First-principles data

Co3PtSi8 (Pm-3m) was studied in SCAN (remark: doubtful: it includes the strain energy of another functional's geometry), where its energy of mixing from CoSi2 and PtSi2 in the Fm-3m structure equals 0.826 meV/atom.

Within WC, CoPtSi₄ (P4/mmm) (remark: doubtful: it includes the strain energy of another functional's geometry) is found to have an energy of mixing from CoSi2 and PtSi2 in the Fm-3m structure of -11.90 meV/atom.